formula, system, method, remark, "core-level Ir 4f7/2 binding energy (from the Fermi level, calibrated to one measured line) [eV]", core-level Ir 4f7/2 binding-energy shift (relative to the substrate's own line) [eV], initial-state part of the Ir 4f7/2 shift (relative to the substrate's own line) [eV], final-state (screening) part of the Ir 4f7/2 shift (relative to the substrate's own line) [eV]
clean Ir(111), "surface Ir atom (bonded to 9 Ir, and to O of the adsorbate; level with the adsorbate-free surface's top heavy atom; one of 2 alike) beside intact adsorbed CF3COOH, surface coverage 0.98 nm⁻²", r²SCAN ΔSCF on r²SCAN+rVV10 geometries, "its lab check passed, but had no case like this", 60.64, -0.16, -0.20, 0.04